r2SCAN, with independent particles gives Co2GeAs (P2_1/c) a film's extinction coefficient k at 365 nm of 2.11 and a film's refractive index n at 365 nm of 3.37.
r2SCAN, with independent particles gives HfMnGe (P-62m) a film's extinction coefficient k at 365 nm of 2.27 and a film's refractive index n at 365 nm of 2.78.
r2SCAN, with independent particles gives Ni2Co2MgY (Imm2) a film's extinction coefficient k at 365 nm of 2.37 and a film's refractive index n at 365 nm of 2.07.
r2SCAN, with independent particles gives Cr5ZnSe8 (F-43m) a film's extinction coefficient k at 365 nm of 1.56 and a film's refractive index n at 365 nm of 2.88.
r2SCAN with the gap of HSE06, with independent particles predicts that vanadium(II) fluoride (P4_2/mnm) has a film's extinction coefficient k at 365 nm of 0.00 and a film's refractive index n at 365 nm of 1.64.
r2SCAN, with independent particles predicts that Ti2HfN (C2/m) has a film's extinction coefficient k at 365 nm of 2.36 and a film's refractive index n at 365 nm of 2.36.
r2SCAN, with independent particles predicts that Cu3PdPr3La (Pmm2) has a film's extinction coefficient k at 365 nm of 2.32 and a film's refractive index n at 365 nm of 2.25.
r2SCAN, with independent particles predicts that Cd9Pd2Ba (I4_1/amd) has a film's extinction coefficient k at 365 nm of 2.75 and a film's refractive index n at 365 nm of 1.34.
r2SCAN, with independent particles gives In2TiMg (P4/mmm) a film's extinction coefficient k at 365 nm of 3.28 and a film's refractive index n at 365 nm of 2.82.
r2SCAN, with independent particles gives Sr7Au3 (P63mc) a film's extinction coefficient k at 365 nm of 1.33 and a film's refractive index n at 365 nm of 0.56.
r2SCAN, with independent particles predicts that Sc5Se3 (Pnma) has a film's extinction coefficient k at 365 nm of 1.66 and a film's refractive index n at 365 nm of 1.76.
r2SCAN, with independent particles predicts that Rh3MgO6 (P2/m) has a film's extinction coefficient k at 365 nm of 1.62 and a film's refractive index n at 365 nm of 2.97.